First-principles data

The V_Al⁰ defect (site 2 of 2) in Al2 As5 B2 Ga1 (space group Imm2, No. 44) (calculated in a cell of 50 atoms) was studied in PBEsol, where its calculated energy separation between the highest filled and lowest empty states equals 0.000 eV. A (112̄0) slab of Mg3 S1 Se1 Te1 (space group P3m1, No. 156) (d_slab = 10.6 Å) was studied in r2SCAN, where its calculated minimum direct band gap equals 2.753 eV. Ca2 Nb1 O6 Ti1 (space group P4/mmm, No. 123) was studied in PBE, where its density of states N(E) averaged over approximately EF ± 0.4 eV equals 0.203 states/eV per atom. Within PET-MAD-S 1.6 (machine-learned potential), the Cu_Au defect (next to 2 Ag and 10 Au) in Ag1 Au7 (space group Fm3̄m, No. 225) (1 of 28 replaced) is found to have a ΔE_sub of 0.09 eV. Within HSE03, a (110) slab of Pb2 S1 Te1 (space group P4/mmm, No. 123) (d_slab = 9.4 Å) is found to have a calculated minimum direct band gap of 0.512 eV. Within B3LYP, Ag2 Ce1 Se4 Y1 (space group C2/m, No. 12) is found to have a largest local magnetic moment (spin contribution) of 0.994 μB. The (100) surface of tetragonal YOCl (space group P4/nmm) (3.9 Å film) was studied in PBE, where its specific surface energy equals 0.29 J/m^2. Within vdW-DF-cx, the (311) surface of Li2O (space group Fm-3m) (12.6 Å film) is found to have an ionization energy of 4.08 eV. Al2 N1 P1 (space group P3m1, No. 156) was studied in HSE06, where its calculated band gap equals 0.28 eV. Within HSEsol, a sheet of SnSe2 is found to have an E_vac − E_CBM of 5.24 eV. Within PBE, a (100) slab of E-phase TiNiSi (d_slab = 6.2 Å) is found to have a specific surface energy of 2.61 J/m^2. Within r2SCAN, Au1 Cu3 Pd2 Sn6 (space group R3, No. 146) is found to have a ρ_calc of 9.150 g cm⁻³, an average nearest-neighbor distance of 2.639 Å, a lattice parameter a of 7.186 Å, a length of lattice vector c of 15.98 Å, an Au–neighbour distance averaged over the 8 closest atoms of 2.783 Å and a Pd–neighbour distance averaged over the 8 closest atoms of 2.726 Å.